Simulation summary

- MgCa3N2 [C2/m]: r2SCAN+rVV10 unscreened plasma energy of free electrons 2.46 eV, least unscreened plasma energy over polarisations 0.94 eV, lowest plasmon 1.42 eV, width of clear window above plasmon 0.39 eV, sunlight absorbed by an opaque piece 67 %, daylight through a 10 nm film 61 %
- InRu5Hf2B2 [P4/mbm]: r2SCAN meta-GGA unscreened plasma energy of free electrons 3.43 eV, least unscreened plasma energy over polarisations 2.67 eV, lowest plasmon 14.35 eV, sunlight absorbed by an opaque piece 49 %, daylight through a 10 nm film 24 %, width of hyperbolic range 0.00 eV
- NiLaC [P42/mmc]: r2SCAN meta-GGA unscreened plasma energy of free electrons 3.43 eV, least unscreened plasma energy over polarisations 1.53 eV, lowest plasmon 12.87 eV, sunlight absorbed by an opaque piece 51 %, daylight through a 10 nm film 32 %, width of hyperbolic range 0.21 eV
- Co2RhSi2 [P4/mbm]: r2SCAN meta-GGA unscreened plasma energy of free electrons 4.00 eV, least unscreened plasma energy over polarisations 3.50 eV, lowest plasmon 23.26 eV, sunlight absorbed by an opaque piece 48 %, daylight through a 10 nm film 37 %, width of hyperbolic range 0.00 eV
- Pt7GaGe2Bi2 [I4/mmm]: r2SCAN meta-GGA unscreened plasma energy of free electrons 4.65 eV, least unscreened plasma energy over polarisations 2.97 eV, lowest plasmon 13.90 eV, sunlight absorbed by an opaque piece 35 %, daylight through a 10 nm film 16 %, width of hyperbolic range 0.00 eV
- MgCu5Al7 [Imm2]: r2SCAN meta-GGA unscreened plasma energy of free electrons 5.28 eV, least unscreened plasma energy over polarisations 4.96 eV, lowest plasmon 15.76 eV, plasmonic quality −ε1/ε2 at 633 nm 0.18, sunlight absorbed by an opaque piece 28 %, daylight through a 10 nm film 10 %
- Sc3PdAl12 [P4/mmm]: r2SCAN meta-GGA unscreened plasma energy of free electrons 4.36 eV, least unscreened plasma energy over polarisations 3.05 eV, lowest plasmon 15.67 eV, plasmonic quality −ε1/ε2 at 633 nm 0.12, sunlight absorbed by an opaque piece 36 %, daylight through a 10 nm film 14 %
- ZnYGe [P-6m2]: r2SCAN meta-GGA unscreened plasma energy of free electrons 4.35 eV, least unscreened plasma energy over polarisations 3.92 eV, lowest plasmon 0.92 eV, interband onset 1.01 eV, width of clear window above plasmon 0.08 eV, sunlight absorbed by an opaque piece 53 %
- BiY5Te4 [I4/mmm]: r2SCAN+rVV10 unscreened plasma energy of free electrons 4.96 eV, least unscreened plasma energy over polarisations 4.54 eV, lowest plasmon 15.80 eV, sunlight absorbed by an opaque piece 51 %, daylight through a 10 nm film 67 %, width of hyperbolic range 0.00 eV
- NiMg2Sc [Cmcm]: r2SCAN meta-GGA unscreened plasma energy of free electrons 4.31 eV, least unscreened plasma energy over polarisations 4.01 eV, lowest plasmon 12.15 eV, plasmonic quality −ε1/ε2 at 633 nm 0.28, sunlight absorbed by an opaque piece 35 %, daylight through a 10 nm film 24 %
- DyRh2B2C [I4/mmm]: r2SCAN meta-GGA unscreened plasma energy of free electrons 4.73 eV, least unscreened plasma energy over polarisations 4.40 eV, lowest plasmon 14.78 eV, sunlight absorbed by an opaque piece 45 %, daylight through a 10 nm film 25 %, width of hyperbolic range 0.00 eV
- Rh12IrPt3 [P4/mmm]: r2SCAN meta-GGA unscreened plasma energy of free electrons 7.63 eV, least unscreened plasma energy over polarisations 6.97 eV, lowest plasmon 8.81 eV, plasmonic quality −ε1/ε2 at 633 nm 1.1, sunlight absorbed by an opaque piece 17 %, daylight through a 10 nm film 11 %